We ran DD-PBE0 on HSE06 geometries on substitutional technetium on the gallium site in gallium nitride (charge +1, spin 1/2, about Cs symmetry, nucleus: Ga with 4 N at 1.93 to 1.99 Å, 3.21 Å from the atom with the most spin, mean of 2 alike) and found that its quadrupole coupling eQVzz/h of ⁶⁹Ga is 15.9 MHz and its net spin on the atom (in its Voronoi cell) is 0.011 electrons.

When N on O's site next to Zn on Ga's site in β-Ga2O3 [C2/m] (charge +2, spin 1, on the Ga site with 4 O at a mean 1.84 Å and the O site with 3 Ga at a mean 1.91 Å, about C1 symmetry, nucleus: Ga with 4 O at 1.78 to 2.05 Å, 2.77 Å from the atom with the most spin) is calculated with PBEsol on HSE06 geometries (remark: the ground state is unsure), the quadrupole coupling eQVzz/h of ⁶⁹Ga is 66.8 MHz and the net spin on the atom (in its Voronoi cell) is 0.023 electrons.